Formula	Space group	Case	Theory	Remark	Result
A15 Fe	No. 223	neutral vacancy (V_Fe) (14-fold site), supercell of 32 atoms	r2SCAN	-	mean radial shift ⟨Δr⟩ of the defect's first neighbours (negative if inward) -0.004 Å; largest displacement of a host atom 0.181 Å
beta-Sr2SiO4	No. 14	iridium dopant on a silicon site (Ir_Si), 1 of 4 replaced	HSE06	-	cell length a 5.804 Å; b-axis lattice constant 7.172 Å; c-axis lattice parameter 11.31 Å; mean distance between the dopant and its 4 nearest neighbours 1.883 Å; relative change in mean atomic volume 4.786 %
Heusler TiCo2Al	No. 225	copper dopant on a cobalt site (Cu_Co), 1 of 16 replaced	PBEsol	-	density of states within about 0.4 eV of the Fermi energy 0.591 states/eV per atom; DOS spin polarization near EF 26.24 %; net spin magnetic moment per cell 5.978 μB; maximum local spin moment 0.686 μB
S3 Se2 Te1 Zn6	No. 156	indium dopant on a zinc site (In_Zn) (site 4 of 6), 1 of 18 replaced	rVV10	-	computed HOMO-LUMO gap 0.000 eV
La6 O12 Zr1	No. 148	neutral lanthanum interstitial (La_i), supercell of 38 atoms	HSE06	-	density of states within about 0.4 eV of the Fermi energy 0.626 states/eV per atom
Bi1 Cl6 Mg1 Rb1	No. 149	-	r²SCANh	-	computed widest gap in the density of states around EF 5.002 eV; computed HOMO-LUMO gap 5.002 eV
In2 N1 Sc6	No. 225	neutral krypton in an interstitial position (Kr_i), supercell of 36 atoms	r2SCAN	-	density of states within about 0.4 eV of the Fermi energy 0.795 states/eV per atom
stannite Cu2ZnGeS4	I-42m	Si substituting for Zn, 1 in 4	HSE06	doubtful	net spin magnetic moment per cell 0.000 μB
Al4 In2 P1 Sb5	No. 39	-	MACE-MPA-0+D3(BJ) (machine-learned potential)	-	volume 28.9 Å3/atom
Mn2FeRuNi2Ga2	P-4m2	-	HSE06	doubtful	volume 13.2 Å3/atom
Lu1 Po2 Tl1(11-20) surface	No. 166	4.4-Å-thick slab	HSE06	-	computed smallest direct gap 2.319 eV
Cu4 Pd1 Pt4(100) surface	No. 139	8.0-Å-thick slab	r2SCAN	-	density of states within about 0.2 eV of the Fermi energy 0.815 states/eV per atom
Cd1 Hg4 S2 Se4 Zn1	No. 8	-	PBEsol	-	mass per unit volume 7.121 g/cm^3; avg. NN distance rNN 2.494 Å; cell length a 7.289 Å; b-axis lattice constant 12.64 Å; c-axis lattice parameter 6.883 Å; β angle of the conventional unit cell 90.11 degrees
Br1 Ca1 I2 K1(010) surface	No. 11	9.1-Å-thick slab	PBEsol	-	ionization potential 6.09 eV
Co3 Fe3 Ni1 Pt1	No. 12	-	HSE06	doubtful: it relaxed to a cell whose proportions differ from the given one's by over 8%	polycrystalline longitudinal elastic wave velocity vl 4.839 km/s; aggregate shear-wave velocity VS 2.378 km/s; Debye temperature ΘD from the average sound velocity 341.1 K
Bi1 Ga2 Sb1	No. 122	-	HSE06	-	density of states within about 0.4 eV of the Fermi energy 0.028 states/eV per atom